First-principles data

Calculations on regular bond between two silicon atoms near the Si(001)/Si4O5N2 interface (0.1 Å into the amorphous Si4O5N2 from interface 2, total charge 0, reaction: Si-Si + HF → Si-F + H-Si) with HSE06 (remark: one path at one site in one model; not checked against measurements) yield a relative energy of the transition state (zero: separated neutral site and HF gas molecule) of 1.89 eV and a ΔE_FS vs. neutral site + HF(g) of 0.77 eV. Calculations on one Ir atom on defect-free freestanding single-layer 1H-MoTe2 with r²SCAN+rVV10 (remark: not checked against measurements) yield a permeation barrier across the sheet, referenced to the lowest-energy site of 2.27 eV. With rev-vdW-DF2, we obtain for CCHCCHCO* → CHCCHC* + CO* on Co(0001) (remark: not checked against measurements) a reaction energy E_rxn, non-interacting separate adsorbates of -0.64 eV. Calculations on the band of the wag of CH2 bonded to C and N (mixed with the umbrella of CH3 bonded to C; 3 modes per cell) at the reacting site after the step O-H* + Hf(NEtMe)4 → O-Hf(NEtMe)3* + HNEtMe on Ge(100)-(2×1), with one OH and one H on each dimer, and every OH on the same side of the row (1.3 nm² cell) with r²SCAN+rVV10 (remark: the product may have lower forms) yield a proportion of the band due to the named motion of 51 %. With HSE06, we obtain for Zn on Hf's site in HfSiO4 (space group I41/amd) (in its lowest form at each charge) (remark: not checked against measurements) a relaxation volume at charge -2, Fermi level at the top of the valence band of 2.8 Å3, a relaxation volume for q = -2, E_F at the CBM of -5.1 Å3, a sensitivity of the defect formation energy to biaxial tensile strain in the (001) plane, charge state -2, electron chemical potential at the VBM of 14 meV/% and a formation energy change per unit tensile strain under [100] uniaxial stress, q = -2, E_F at the valence band maximum of 7 meV/%. Calculations on a recoiling Al atom in Al2O3 (corundum structure, bonded to 6 O, 190-atom cell at 0 K, kicked along [1 -0.12 -0.88 -0.05], 38° from pointing at a bonded neighbour, on a line that passes 0.8 Å from the Al atom 2.7 Å ahead, one trajectory after a recoil of 81 eV) with r²SCAN molecular dynamics yield an instantaneous KE of the primary recoil (t = 36.03 fs) of 0.10 eV, an instantaneous KE of the primary recoil (t = 53.93 fs) of 0.33 eV, an instantaneous KE of the primary recoil (t = 81.34 fs) of 0.20 eV, an instantaneous KE of the primary recoil (t = 121.72 fs) of 0.91 eV, an instantaneous KE of the primary recoil (t = 180.77 fs) of 0.62 eV and an instantaneous KE of the primary recoil (t = 271.66 fs) of 0.03 eV. With r2SCAN, we obtain for a boron-vacancy complex (V(Si)–B(Si)) in Si-I (at the global minimum of its migration energy profile) (remark: a rival form or path lies close; this method missed its lab check) a relaxation volume at charge -1, Fermi level at the top of the valence band of -20.9 Å3 and a relaxation volume for q = -1, E_F at the CBM of -18.1 Å3. Calculations on the reaction Mo(NtBu)2(NMe2)2 → Mo(NtBu)2(NMe2)* + NMe2* (Mo(NtBu)2(NMe2)2 = bis(tert-butylimido)bis(dimethylamido)molybdenum) at a full inhibitor layer of butanethiol (bound by BuSH → C4H9S* + ½ H2; 5.6 per nm²) on TiN (100), bare (supercell area 1.78 nm², p_gas = 10 Pa) with transition-state theory on r²SCAN+rVV10 (remark: not checked against measurements; a surface atom is drawn up, over an unknown barrier; from a constrained structure, not a true saddle; its electronic state is in doubt; the reference layer relaxed to a lower form; with estimated vibrations) yield an activation energy of the reaction from the adsorbed state, from the local Arrhenius slope at 250 °C of 5.79 eV, a log₁₀ of the Arrhenius prefactor for the surface reaction starting from the adsorbed state, in s⁻¹, at 250 °C of 8.6, a log10(k/s⁻¹) from the adsorbed state at 250 °C of -47.3 and a log10 of the reactive sticking probability at 250 °C of -62.4. Calculations on originally adsorbate-free amorphous InGaZnO4 following an uptake of 12.0 HF per nm² (1.16 nm² slab cell) with HSE06//r²SCAN+rVV10 (remark: a rebuilt layer, which a real surface needn't reach; one patch of a glass that a learned potential made) yield a valence band maximum of the slab's upper half relative to vacuum of -9.29 eV and a conduction band minimum of the slab's upper half relative to vacuum of -4.42 eV. With HSE06-D3(BJ)//r²SCAN+rVV10, we obtain for the etch step (*Si)2(*SiH)GeH + H2O(g) → (*Si)(*SiH)GeH(OH) + *SiH (H2O breaking the Ge-Si back bond) on Si0.5Ge0.5(100)-(2×1), with one H on each dimer atom (at a site where one Ge atom starts bonded to H at 1.54, Si at 2.40, Si at 2.41, Si at 2.44 Å, 1.22 nm² cell) (remark: not checked against measurements; one random arrangement of the alloy) an E_ads before reaction (negative = bound) of -0.23 eV and a reaction energy ΔE_r from the isolated reactants to the product of 0.77 eV. With B3LYP-D4/C-PCM, we obtain for the first transition state for Hf-O bond cleavage by F⁻ in the HfO2 cluster model Hf(OH)3-OHf(OH)3 in water (no further explicit waters, etchant at 1 mol/L, a path on which the metal first binds the new group; at this point: Hf-F forms) an internuclear distance of the scissile Hf–O bond to the leaving group of 1.975 Å, an imaginary frequency (absolute value) of 56 cm⁻¹, a hafnium–fluorine separation along the forming bond of 3.102 Å and a bond angle between the attacking and departing groups of 91 °. With RPBE on rescaled r²SCAN geometries, we obtain for a free-standing 0.84 nm thick (10-10) film of MoP (space group P-6m2) (6 atomic layers, unlike faces with the top one P-terminated, with 9.7 H atoms/nm² adsorbed in an ordered layer on the top face) a DOS at E_F per conductor atom of 0.746 states/(eV atom). Calculations on interstitial O next to interstitial O in beta-Ga2O3 (space group C2/m) (charge -2, Ci symmetry, atom: one of the defect's two O, with 1 O and 2 Ga as neighbours) with r2SCAN yield an Einstein wavenumber ν̃_E in the stiffest direction with the remaining atoms held fixed of 809 cm⁻¹, an Einstein wavenumber along the intermediate principal axis (all other atoms fixed) of 618 cm⁻¹ and a single-atom vibrational frequency in the softest direction with all other atoms frozen of 275 cm⁻¹. Calculations on an ordinary bond between two Si atoms with extra S close to where SiO2 meets the (001) face of silicon (interface model 2) (1.9 Å on the silicon side of interface no. 1) with HSE06 (remark: one site in one model; this method missed its lab check) yield an a_iso (29Si, atom with the most spin, q = +1) of -579.8 MHz. With r²SCAN+rVV10, we obtain for tetragonal (P42/nmc) HfO2 with Ca on 3.12% of the cation sites and compensating vacancies on 1.56% of the O sites (clamped to the polar phase's (001) plane at -2% biaxial strain, in its own lowest orientation, one quasi-random Hf31CaO63 cell) (remark: this method missed its lab check) a mean strain-clamped static permittivity, electronic plus ionic of 47.0, a static permittivity normal to the film at fixed strain, with its fourfold axis in the film's plane of 68.4, a lowest principal clamped static permittivity ε^S of 18.4, an intermediate principal clamped static permittivity ε^S of 53.4 and a largest principal static relative permittivity ε^S of 69.3. Calculations on BaSb3 (space group C2/m) (r2SCAN structure, axes c < b < a) with PBEsol + Boltzmann transport with a constant relaxation time (remark: the same calculation in r2SCAN missed its lab check on Hall coefficients for a constant mean free path; without dispersion, so weakly bound layers or chains may lie too far apart; the mean Hall coefficient's sign depends on the scattering that is assumed; so anisotropic that a polycrystal's value can lie far from the mean) yield an ordinary Hall effect (OHE) coefficient averaged over orientations at 295 K (weak field, negative for electrons) of 7.38 ×10⁻¹⁰ m³/C.